Calculated properties

HSE06 on r²SCAN geometries gives a Ga atom (bonded to 4 O; 3.00 Å from the defect) at an O vacancy with one H 2.7 Å away (charge -1; as H on metal; the missing O was bonded to 2 In and 1 Zn; the metals nearest to the vacant site are Zn at 1.7 Å, In at 1.7 Å, In at 2.3 Å, Zn at 3.2 Å and In at 3.3 Å) in InGaZnO$_{4}$ (amorphous, low density, 5.53 g/cm³) (remark: such values missed their lab check; a learned potential made the glass; metals trap two of the electrons, and in HSE06 such forms are almost never as stable as charge +1) a quadrupole coupling C_Q of ⁷¹Ga of 21.8 MHz.
HSE06 on r²SCAN geometries predicts that a Ga atom (bonded to 5 O at 1.86 to 2.05 Å) in glassy Ga$_{2}$O$_{3}$ (defect-free, quenched sample 8) (remark: such values missed their lab check; a learned potential made the glass; the sign means little, as η is near 1) has a quadrupole coupling C_Q of ⁷¹Ga of 9.7 MHz.
LAK on r²SCAN geometries gives a Ga atom (bonded to 5 O; 3.70 Å from the defect) at an O vacancy (charge 0; the missing O was bonded to 2 Ga and 1 Zn; nearest metals Ga at 1.6 Å, Ga at 1.6 Å, Zn at 2.3 Å, Ga at 2.9 Å and Ga at 3.2 Å) in amorphous Ga-Zn-O with Ga:Zn = 5:1 (remark: such values missed their lab check; a learned potential made the glass) a quadrupole coupling C_Q of ⁷¹Ga of 8.6 MHz.
DFT (r2SCAN) gives a Ga atom (bonded to 4 O at 1.82 to 1.89 Å) in amorphous In-Ga-Zn oxide (In:Ga:Zn = 1:3:6) (defect-free, quenched sample 8) (remark: such values missed their lab check; a learned potential made the glass) a quadrupole coupling C_Q of ⁷¹Ga of -9.4 MHz and a field-gradient asymmetry η of 0.53.
DFT (r2SCAN) predicts that a Ga atom (bonded to 4 O; 2.70 Å from the defect) at interstitial H (charge +1; as a hydroxyl; nearest metals Ga at 2.4 Å, Ga at 2.5 Å, In at 2.6 Å, Ga at 2.7 Å and In at 3.0 Å) in amorphous mixed oxide of indium, gallium and zinc in the atomic proportions 1:2:1 (remark: such values missed their lab check; a learned potential made the glass) has a quadrupole coupling C_Q of ⁷¹Ga of -17.1 MHz and a field-gradient asymmetry η of 0.42.
HSE06 on r²SCAN geometries predicts that a Ga atom (bonded to 4 O; 3.57 Å from the defect) at an O vacancy (charge 0; the missing O was bonded to 3 Ga; nearest metals Ga at 1.5 Å, Ga at 1.6 Å, Ga at 2.6 Å, Ga at 3.5 Å and Zn at 3.5 Å) in amorphous mixed oxide of indium, gallium and zinc in the atomic proportions 1:4:1 (remark: such values missed their lab check; a learned potential made the glass; the sign means little, as η is near 1) has a quadrupole coupling C_Q of ⁷¹Ga of -13.8 MHz.
DFT (r2SCAN) predicts that a Ga atom (bonded to 4 O; to 5 O without the defect; 2.90 Å from the defect) at interstitial H (charge -1; as H on metal; nearest metals In at 1.7 Å, Ga at 2.3 Å, Ga at 2.7 Å, Ga at 2.9 Å and Ga at 3.0 Å) in amorphous In-Ga-O with In:Ga = 1:5 (remark: such values missed their lab check; a learned potential made the glass; usually not the lowest form at this charge; includes a lasting rearrangement of the glass) has a quadrupole coupling C_Q of ⁷¹Ga of -16.4 MHz and a field-gradient asymmetry η of 0.38.
DFT (r2SCAN) gives a Ga atom (bonded to 5 O; 2.44 Å from the defect) at interstitial H (charge -1; as a hydroxyl; nearest metals Ga at 2.4 Å, In at 2.8 Å, Zn at 2.9 Å, Zn at 3.0 Å and Ga at 3.6 Å) in amorphous mixed oxide of indium, gallium and zinc in the atomic proportions 3:2:1 (remark: such values missed their lab check; a learned potential made the glass; it may ionize in a larger cell; metals trap two of the electrons, and in HSE06 such forms are almost never as stable as charge +1; includes a lasting rearrangement of the glass) a quadrupole coupling C_Q of ⁷¹Ga of 18.3 MHz and a field-gradient asymmetry η of 0.46.
HSE06 on r²SCAN geometries gives a Ga atom (bonded to 4 O; 3.90 Å from the defect) at an O vacancy (charge 0; the missing O was bonded to 1 In, 1 Ga and 1 Zn; nearest metals In at 1.8 Å, Ga at 2.0 Å, Zn at 2.2 Å, In at 3.3 Å and In at 3.5 Å) in amorphous mixed oxide of indium, gallium and zinc in the atomic proportions 2:3:1 (remark: such values missed their lab check; a learned potential made the glass; includes a lasting rearrangement of the glass) a quadrupole coupling C_Q of ⁷¹Ga of 20.3 MHz.
HSE06 on r²SCAN geometries predicts that a Ga atom (bonded to 4 O; 3.77 Å from the defect) at interstitial H (charge -1; as H on metal; nearest metals Zn at 1.7 Å, Zn at 2.0 Å, Zn at 2.4 Å, Zn at 2.5 Å and Zn at 2.9 Å) in amorphous Ga-Zn-O with Ga:Zn = 1:5 (remark: such values missed their lab check; a learned potential made the glass; usually not the lowest form at this charge; the sign means little, as η is near 1) has a quadrupole coupling C_Q of ⁷¹Ga of -12.4 MHz.
LAK on r²SCAN geometries predicts that a Ga atom (with a share of the trapped electrons; neighbours O at 1.80 and 1.90 Å; H at 2.14 Å; nearest metal Zn at 2.35 Å; 1.85 Å from the defect) at an O vacancy holding one H (charge -1; as H on metal; the missing O was bonded to 2 Ga and 1 Zn; nearest metals Ga at 1.8 Å, Ga at 1.8 Å, Zn at 2.4 Å, Zn at 3.0 Å and Zn at 3.3 Å) in amorphous Ga-Zn-O with Ga:Zn = 1:1 (remark: such values missed their lab check; a learned potential made the glass; metals trap two of the electrons; the sign means little, as η is near 1) has a quadrupole coupling C_Q of ⁷¹Ga of -51.8 MHz and a field-gradient asymmetry η of 0.95.
DFT (r2SCAN) predicts that a Ga atom (bonded to 5 O at 1.88 to 1.94 Å) in amorphous In-Ga oxide (In:Ga = 1:2) (defect-free, quenched sample 4) (remark: such values missed their lab check; a learned potential made the glass) has a quadrupole coupling C_Q of ⁷¹Ga of 9.2 MHz and a field-gradient asymmetry η of 0.14.
HSE06 on r²SCAN geometries gives a Ga atom (bonded to 4 O; 3.57 Å from the defect) at interstitial H (charge -1; as H on metal; nearest metals In at 1.8 Å, In at 2.0 Å, Ga at 2.4 Å, Ga at 3.3 Å and Ga at 3.6 Å) in amorphous In-Ga-O with In:Ga = 2:1 (remark: such values missed their lab check; a learned potential made the glass; usually not the lowest form at this charge) a quadrupole coupling C_Q of ⁷¹Ga of 24.6 MHz.
DFT (r2SCAN) gives a Ga atom (bonded to 4 O at 1.82 to 1.88 Å) in amorphous Ga-Zn-O with Ga:Zn = 1:2 (defect-free, quenched sample 3) (remark: such values missed their lab check; a learned potential made the glass; the sign means little, as η is near 1) a quadrupole coupling C_Q of ⁷¹Ga of -15.4 MHz and a field-gradient asymmetry η of 0.96.
DFT (r2SCAN) predicts that a Ga atom (with a share of the trapped electrons; neighbours O at 1.92, 1.94 and 1.97 Å; nearest metal Zn at 2.41 Å; 1.82 Å from the defect) at an O vacancy holding one H (charge -1; as H on metal; the missing O was bonded to 1 In, 1 Ga and 1 Zn; nearest metals Ga at 1.8 Å, Zn at 1.9 Å, Zn at 2.5 Å, In at 2.7 Å and Ga at 3.6 Å) in amorphous In-Ga-Zn oxide (In:Ga:Zn = 2:1:2) (remark: such values missed their lab check; a learned potential made the glass; it may ionize in a larger cell; metals trap two of the electrons, and in HSE06 such forms are almost never as stable as charge +1) has a quadrupole coupling C_Q of ⁷¹Ga of -27.2 MHz and a field-gradient asymmetry η of 0.42.
HSE06 on r²SCAN geometries gives a Ga atom (bonded to 4 O at 1.82 to 1.90 Å) (the 4th highest in coupling of 4 such) in amorphous Ga-Zn-O with Ga:Zn = 2:1 (defect-free, quenched sample 7) (remark: such values missed their lab check; a learned potential made the glass; the sign means little, as η is near 1) a quadrupole coupling C_Q of ⁷¹Ga of -11.1 MHz.
LAK on r²SCAN geometries predicts that a Ga atom (bonded to 4 O; 3.21 Å from the defect) at an O vacancy holding one H (charge +1; as H on metal; the missing O was bonded to 2 In and 1 Ga; nearest metals In at 1.9 Å, In at 2.1 Å, Ga at 2.8 Å, Zn at 3.3 Å and Ga at 3.4 Å) in amorphous mixed oxide of indium, gallium and zinc in the atomic proportions 1:3:2 (remark: such values missed their lab check; a learned potential made the glass) has a quadrupole coupling C_Q of ⁷¹Ga of 12.1 MHz.
HSE06 on r²SCAN geometries gives a Ga atom (bonded to 4 O; 3.95 Å from the defect) at an O vacancy (charge 0; the missing O was bonded to 1 In and 3 Zn; nearest metals In at 1.4 Å, Zn at 1.9 Å, Zn at 2.0 Å, Zn at 2.2 Å and Zn at 3.2 Å) in amorphous In-Ga-Zn oxide (In:Ga:Zn = 2:1:3) (remark: such values missed their lab check; a learned potential made the glass) a quadrupole coupling C_Q of ⁷¹Ga of 13.4 MHz.
HSE06 on r²SCAN geometries predicts that a Ga atom (bonded to 6 O; 3.85 Å from the defect) at interstitial H (charge -1; as H on metal; nearest metals In at 1.8 Å, In at 2.1 Å, In at 2.3 Å, In at 2.8 Å and In at 3.5 Å) in amorphous In-Ga-O with In:Ga = 3:1 (remark: such values missed their lab check; a learned potential made the glass; usually not the lowest form at this charge) has a quadrupole coupling C_Q of ⁷¹Ga of 11.2 MHz.
HSE06 on r²SCAN geometries gives a Ga atom (with a share of the trapped electrons; neighbours O at 1.91, 1.92, 2.04 and 2.08 Å; nearest metal Ga at 3.00 Å; 1.52 Å from the defect) at an O vacancy (charge 0; the missing O was bonded to 3 In and 1 Ga; nearest metals Ga at 1.5 Å, In at 2.0 Å, In at 2.4 Å, In at 2.5 Å and Ga at 3.5 Å) in amorphous In-Ga oxide (In:Ga = 1:1) (remark: such values missed their lab check; a learned potential made the glass) a quadrupole coupling C_Q of ⁷¹Ga of -18.5 MHz and a field-gradient asymmetry η of 0.42.